Simulation summary

r2SCAN meta-GGA gives tetragonal B₂C₂Tb (space group #127) an electron-phonon resistivity at 300 K of 16.5 μΩ·cm.